Simulation summary

With r2SCAN on r2SCAN+rVV10 geometries, we obtain for the reaction Si-O + H2 → Si-H + H-O of one molecule with one Si-O bond in amorphous MgSiO3 (mean over 3 typical bonds) (remark: barely checked against measurements; a learned potential made the glass; probably about 0.2 eV too low, to judge by coupled cluster on molecules; the search is unsure in glasses with a metal; at some sites a higher saddle may lie on the way) a relative TS energy ΔETS (w.r.t. the gas-phase reactant and guest-free glass) of 2.62 eV.

Calculations on the aqueous cleavage of the Ge-H bond of GeH3-H by HF2⁻ with NH4⁺ (3 further explicit waters, etchant at 1 mol/L, its parts already together, direct path with no adduct) with ωB97M-V/SMD//B3LYP-D4 (remark: this method missed its lab check; ωB97M-V's barriers for Ge and SiGe are far above those from measured etch rates) yield a Δ‡G at 25 °C (greatest increase from the reactants or any preceding local minimum) of 127.5 kJ mol⁻¹ and a log10 of the reaction rate per bond in 1/s from the Eyring equation at 25 °C with the preassociated etchant complex at 1 M of -9.5.